Computed values

| Crystal | Symmetry | System | Method | (0001) out-of-plane strain [%] |
|---|---|---|---|---|
| Zn2SSe | P3m1 | -4.5% biaxial strain in the (0001) plane | PBEsol | 3.013 |
| VAlO3 | R-3 | -1.5% biaxial strain in the (0001) plane | PBEsol | 1.225 |
| rhombohedral ordered K$_{0.5}$Na$_{0.5}$I | R$\bar{3}$m | (0001) plane strained biaxially by +1.5% | PBEsol | -1.537 |
| trigonal ordered W$_{0.5}$Mo$_{0.5}$Se$_2$ | P$\bar{3}$m1 | (0001) plane strained biaxially by +1.5% | PBE+D3(BJ) | -0.574 |
| rhombohedral La$_4$Zr$_3$O$_{12}$ | R$\bar{3}$ | (0001) plane strained biaxially by -0.5% | PBEsol | 0.520 |
| rhombohedral Zr$_4$WC$_5$ | R$\bar{3}$m | (0001) plane strained biaxially by +1% | r2SCAN | -0.573 |
| trigonal VHfTaC$_3$ | P3m1 | (0001) plane strained biaxially by +0.5% | PBE | -0.312 |
| TaNb3Co8 | R3m | +1% biaxial strain in the (0001) plane | PBE | -0.667 |
| trigonal Ti$_4$Al$_2$CN | P$\bar{3}$m1 | (0001) plane strained biaxially by -1% | PBEsol | 0.619 |
| rhombohedral GeSb$_2$SeTe$_3$ | R3m | (0001) plane strained biaxially by -0.8% | rev-vdW-DF2 | 0.941 |
| wurtzite GaAs | - | (0001) plane strained biaxially by +3% | PBE | -0.905 |
| GaAlPSb | P3m1 | +3% biaxial strain in the (0001) plane | PBEsol | -1.217 |